First-principles data

| Compound | Space group | System | Functional | Remark | Result |
|---|---|---|---|---|---|
| Ga₂Ca₃Ge₂(100) surface | Immm | 10.1 Å film | HSE06 hybrid DFT | - | electronic density of states near the Fermi level (within about 0.2 eV) 0.530 states/eV per atom |
| Ir₃Si | I4/mcm | Rh-on-Ir substitution (13-fold site), 4.17% Rh | HSE06 hybrid DFT | - | electronic density of states near the Fermi level (within about 0.4 eV) 0.383 states/eV per atom |
| tantalum diboride (TaB₂) | P3̄m1 | Zn-on-Ta substitution, 1 in 18 | DFT (PBEsol) | - | electronic density of states near the Fermi level (within about 0.4 eV) 0.304 states/eV per atom |
| RuCoV₂ | P4/mmm | - | r²SCAN+rVV10 | - | magnetic moment 0.67 μB/atom |
| calcium tungstate (CaWO₄) | C2/c | Mn-on-W substitution, 1 in 4 | r2SCAN meta-GGA | - | cell parameter a 7.347 Å; unit-cell edge length b 11.44 Å; unit-cell parameter c 5.197 Å; average nearest-neighbor distance at the 4-coordinate dopant site 1.648 Å; ΔV_atom/V_atom -0.928 % |
| Zn₂HgBeS₄(112̄0) surface | R3m | 9.4 Å film | DFT (PBEsol) | - | E_vac − E_VBM 5.83 eV |
| Ga₄BNP₄(010) surface | Cm | 5.4 Å film | HSE03 | - | E_vac − E_CBM 4.82 eV |
| palladium phosphide sulfide (PdPS) | P2₁3 | (001) surface plane, 8.7 Å film | PET-OMat-S (machine-learned potential) | - | surface energy γ 0.36 J/m^2 |
| Ca12Sn3SiO4 | P4/mmm | - | r2SCAN meta-GGA | - | ρ_calc 3.492 g/cm^3; ⟨d_NN⟩ 2.592 Å; cell parameter a 6.784 Å; unit-cell parameter c 9.600 Å; average nearest-neighbor distance around Si (CN = 12) 3.370 Å; average nearest-neighbor distance around Sn (CN = 12) 3.400 Å |
| D022-Ni₃Ti(100) surface | - | 3.5 Å film | TM | - | electronic density of states near the Fermi level (within about 0.2 eV) 1.205 states/eV per atom |
| LaScAgGa | - | (110) film, about 13 Å thick, with Al for the outermost Ga | DFT (PBEsol) | - | ⟨d_NN⟩ 2.916 Å; vertical distance between the top and bottom atoms 10.74 Å; distance from a substituted site to the nearest host atom in the film 3.013 Å |
| Zn2InAl3O8 | R-3m | neutral Al-on-Zn antisite, 28-atom cell, from the pure elements | r2SCAN meta-GGA | - | formation enthalpy -0.74 eV |
| ZnCoSr₂O₂Se₂ | Cm | - | LDA+U | - | largest local spin magnetic moment μ_spin 2.458 Bohr magnetons |
| MoRu3Al2 | P4/mmm | (110) surface, 8.4 Å film | MACE-MPA-0 (machine-learned potential) | - | surface energy γ 2.45 J/m^2 |
| ordered Mg₀.₂Cd₀.₂Zn₀.₆Te(010) surface | Cm | 8.8 Å film | HSE06 hybrid DFT | - | E_vac − E_VBM 5.88 eV |
| ZrAg₂K₂S₄ | C2 | neutral antisite Zr on the Ag sublattice (site 1 of 2), 36-atom cell | TM | - | total spin moment per cell 1 Bohr magnetons; largest local spin magnetic moment μ_spin 0.232 Bohr magnetons |
| RuAsSe | P2₁/c | - | r2SCAN meta-GGA | - | mean atomic volume 17.7 A^3/atom |
| AlCuNi₂(100) surface | I4/mmm | 9.3 Å film | mBEEF | - | electron work function 4.72 eV |
| La2Pd5PtGa | Cm | - | r2SCAN meta-GGA | - | average nearest-neighbor distance around Pt (CN = 10) 2.849 Å; average nearest-neighbor distance around Pd (CN = 10) 2.889 Å |
| BiSn₂Au | R3m | - | r2SCAN meta-GGA | - | mean atomic volume 27.4 A^3/atom |
| SnF₃(001) surface | Fm3̄m | 13.0 Å film | DFT (PBEsol) | - | surface energy γ 0.14 J/m^2 |
| AuZr₄As(101) surface | P4/mcc | 6.3 Å film | r²SCAN+SOC | - | electronic density of states near the Fermi level (within about 0.2 eV) 1.075 states/eV per atom |
| MnCu2In | Fm-3m | (110) surface, 6.5 Å film | AM05 | - | surface energy γ 1.59 J/m^2 |
| orthorhombic CuSrO₂ | - | La-on-Sr substitution, 1 in 8 | WC | doubtful: it includes the strain energy of another functional's geometry | substitutional energy -1.48 eV |